Calculated properties

| Formula | Space group | Case | Method | Remark | Result | measured |
|---|---|---|---|---|---|---|
| SrGaP(010) surface | Pnma, No. 62 | film thickness 9.1 Å | r²SCAN+rVV10 | - | surface energy γ 1.00 J m⁻² | - |
| PdCo2Sn4 | P-1, No. 2 | - | r2SCAN | - | density of states within about 0.4 eV of the Fermi energy 0.684 states/eV per atom | - |
| Sr3PbSb2O | I4mm, No. 107 | - | r2SCAN | - | direction-averaged hole mass m_h (harmonic mean) 0.231 m0; E_mix (ref. Sr4Sb2O and Pb4Sb2O, both I4mm) -64.71 meV/atom | - |
| chalcopyrite ZnSnAs2 | - | substitutional Fe on the Sn site, 1 out of 10 | HSE06 | doubtful: the moment doesn't fit the electron count, so bands are partly filled on this k-mesh | calculated widest band gap in the vicinity of the Fermi level 0.633 eV; calculated energy separation between the highest filled and lowest empty states 0.000 eV; M_tot per cell 4.247 μB; maximum local spin moment 3.755 μB | undoped ZnSnAs2 (I-42d): band gap 0.73 eV |
| SnPtO4 | C2/m, No. 12 | - | SevenNet-l3i5+D3(BJ) (machine-learned potential) | - | wavenumber of the lowest-lying optical phonon at the Brillouin zone centre (negative if imaginary) 94.90 1/cm | - |
| Ir4Al2InSn3 | Pm, No. 6 | - | r2SCAN | - | crystallographic density D_x 11.84 g/cc; average nearest-neighbor distance 2.635 Å; lattice parameter a 5.472 Å; unit-cell parameter b 4.350 Å; cell parameter along the c axis 7.624 Å; ∠(a, c) of the conventional cell 90.32 ° | - |
| VTaCSe2 | - | Br substituting for Se (next to 3 Ta) in a sheet, 25% Br | LDA | - | density of states within about 0.4 eV of the Fermi energy 0.380 states/eV per atom | - |
| Ti2MnFe(110) surface | Fm-3m, No. 225 | film thickness 8.3 Å | BEEF-vdW | doubtful: it includes the strain energy of another functional's geometry | surface energy γ 2.61 J m⁻² | - |
| Pt3Ni5Ge3Si5 | Cm, No. 8 | substitutional Ag on the Ni site (next to 3 Ge, 3 Ni, 1 Pt and 3 Si), 1 out of 10 | r²SCAN+rVV10 | - | density of states within about 0.4 eV of the Fermi energy 0.312 states/eV per atom | - |
| Ni2SiO4 | Fd-3m, No. 227 | substitutional Li on the Si site, 1 out of 4 | PBEsol | - | lattice parameter a 8.038 Å; average bond length at the dopant site (4 nearest neighbors) 1.970 Å; change in average atomic volume 0.700 % | - |
| CaMg2P2O8 | P-3 | (10-11) surface, 3.8 Å film | BEEF-vdW | doubtful: it includes the strain energy of another functional's geometry | surface energy γ 0.58 J m⁻² | - |
| RhZnSb | F-43m, No. 216 | substitutional Si on the Sb site, 1 out of 8 | r²SCAN+rVV10+SOC | - | substitution energy E_sub 0.18 eV | - |
| CaGa4O7 | C2/c, No. 15 | substitutional C on the O site (site 2 of 4), dopant: C, 7.14% | PBEsol+SOC | - | M_tot per cell 2 μB; maximum local spin moment 0.805 μB; maximum on-site orbital magnetic moment (absolute value) 0.002 μB | - |
| La8FeGa2 | P-1, No. 2 | substitutional Ba on the La site (next to 4 Ga and 10 La), 1 out of 24 | PBEsol | - | density of states within about 0.4 eV of the Fermi energy 0.995 states/eV per atom | - |
| Ba4Hg2AsP3 | Cm | - | PBEsol | - | E_mix (ref. Ba2HgAs2 and Ba2HgP2, both Cmc21) -2.304 meV/atom | - |
| RuCo4Al5 | - | (101)-oriented slab, roughly 11 Å in thickness, a {510} face of the cubic parent, outermost aluminum substituted with copper | r2SCAN | doubtful | density of states within about 0.2 eV of the Fermi energy 0.366 states/eV per atom; DOS spin polarization near E_F -8.10 %; maximum local spin moment 1.862 μB | - |